crystal, symmetry, system, theory, remark, result
"dehydrated a-SiO₂ (1.4 free OH nm⁻², strained and exposed Si)", -, "reaction O-H* + Ru(tmm)(CO)3 → O-Ru(CO)3(tmm·H)* (Ru(tmm)(CO)3 = tricarbonyl(trimethylenemethane)ruthenium), 1.45 nm² surface unit cell", r2SCAN+rVV10, not checked against measurements; one patch of a glass that a learned potential made; the slab has a lower form, reaction energy from the separated reactants to the adsorbed products -0.85 eV
LaCuSi, #194, r²SCAN geometry, GGA-PBEsol, -, average Fermi velocity 4.05 ×10⁵ m/s
an α-In2Se3-type monolayer of In2Se3, -, "in a form that is polar, but stacked as AbBaC, on its own relaxed lattice", r²SCAN, not checked against measurements, relative energy with respect to the polar structure 6.26 meV per 5-atom cell
Ni3Pb2S2, R-3m, r2SCAN structure, GGA-PBEsol, -, "resistivity–mean free path product for transport along a, constant-λ approximation 40.0 ×10⁻¹⁶ Ω m²; c-axis ρ₀λ figure of merit in the constant-mean-free-path approximation 35.5 ×10⁻¹⁶ Ω m²; ρλ product (constant mean free path, from the direction-averaged conductivity) 38.4 ×10⁻¹⁶ Ω m²"
the gas-phase oxidative addition Rh(C2H4)Cp + NH3 → RhH(C2H4)(NH2)Cp, -, -, CCSD(T)//ωB97X-D3(BJ), "the same calculation in ωB97M-V missed its lab check on activation energies; its basis overbinds saddles with such heavy atoms, so the barrier is probably too low", 298 K activation enthalpy for the singlet channel measured from the separated-reactant asymptote 15.7 kJ/mol
C impurity atom in an interstitial site of the asymmetric 33.6° Σ33 (-2 -13 5)/(-3 -3 2) GB in bcc Mo, -, "MLFF-screened site, rank 3 out of 76 counting from the most stable, areal solute concentration 0.72 atoms/nm²", r²SCAN, not checked against measurements, solute segregation energy with respect to the most stable solute site in bulk Mo (negative for attraction) -2.19 eV
elementary step SiHOCH₃* + * → SiOCH₃* + H* on TaSi₂(10-12) with Si termination, -, -, harmonic transition-state theory on RPBE//rev-vdW-DF2, -, log10 of the backward rate constant in site⁻¹ s⁻¹ at 300 °C and unit coverages 11.1
polar orthorhombic (Pca21) Hf0.5Zr0.5O2 with Sc on 6.25% of the cation sites and compensating vacancies on 1.56% of the O sites, -, "clamped to the polar phase's (001) plane at +1% biaxial strain, in its own lowest orientation, one quasi-random Hf15Zr15Sc2O63 cell", r2SCAN+rVV10, not checked against measurements, "pseudocubic lattice parameter, shortest axis 5.015 Å; pseudocubic lattice parameter bpc, with apc ≤ bpc ≤ cpc 5.090 Å; longest pseudocubic lattice parameter 5.293 Å"
a-Si₂N₂O, -, "reaction Si-N + H2 → Si-H + H-N of one molecule with one Si-N bond, single representative site, d(Si–N) = 1.69 Å, attacked Si coordination: 1 O + 3 N, leaving N coordination: 3 Si, ∠Si–N–Si = 90° and 156° to the breaking bond", rev-vdW-DF2 on r2SCAN+rVV10 geometries, not checked against measurements; a learned potential made the glass, energy of the pre-reaction complex relative to the gas-phase molecule and the bare glass 0.34 eV
amorphous InGaZnO₄ surface at a coverage of 6.9 OH per nm², -, "surface Zn atom (bonded to 3 O, and to N of the adsorbate; 1.0 Å below the adsorbate-free surface's top heavy atom) beside intact adsorbed SiMe2(NMe2)2, 0.86 nm⁻² coverage", r2SCAN ΔSCF on r2SCAN+rVV10 geometries, "its lab check passed, but had no case like this; one small patch, and a learned potential made the glass; the surface is metastable, as it has a lower form; its calibration, in a metal, may not carry over; a bond of the surface opens", Zn 2p3/2 XPS peak position on a binding-energy scale zeroed at the adsorbate-free surface's vacuum level and calibrated with one measured line 1025.81 eV
gaseous ReMe4, -, name: tetramethylrhenium, PBE0-D3(BJ)//ωB97X-D3(BJ), not checked against measurements, AIE 6.03 eV; vertical EA 0.38 eV; AEA 0.58 eV; E(neutral) − E(anion) at the anion's equilibrium geometry 0.80 eV
elementary step Al(C₂H₅)₃F* + * → Al(C₂H₅)₃* + F* on RuAl(100) with Al termination, -, -, RPBE//rev-vdW-DF2, "only an estimate, as no saddle converged", transition-state energy relative to the adsorbed reactant 0.94 eV
"Ru(0001), with a quarter layer of O in hcp hollows (2×2)", -, "C atom (bonded to 3 H and N; one of 8 alike) of intact adsorbed Zr(NMe2)4, coverage 0.99 per nm²", RPBE ΔSCF on r2SCAN+rVV10 geometries, "its lab check passed, but had no case like this", C 1s XPS peak position on a Fermi-referenced binding-energy scale calibrated with one measured line 284.65 eV
the aqueous cleavage of the Si-N bond of Si(OH)3-NH2 (a cluster model of silicon nitride) by HF2⁻ with NH4⁺, -, "3 further explicit waters, etchant at 1 mol/L, its parts already together, associative path", r2SCAN-D4/SMD//B3LYP-D4, this method missed its lab check; ωB97M-V's Si-N barriers are far below those from measured etch rates, largest free energy barrier at 25 °C measured from the reactants or any preceding minimum 20.1 kJ/mol; log10 of the per-bond transition state theory rate in s⁻¹ at 25 °C with 1 M preformed etchant complex 9.3
dissociation of adsorbed CHNH₂ into CNH₂* and H* on Si-terminated t-MoSi₂(112) (tetragonal), -, -, rev-vdW-DF2, this method missed its lab check; the surface itself rearranges, transition-state energy relative to the adsorbed reactant 0.94 eV
vacancy of Hf beside a vacancy of S in free-standing monolayer 1T-HfS2, -, -, r2SCAN+rVV10, -, charge state with the lowest formation energy at midgap EF 0.00 e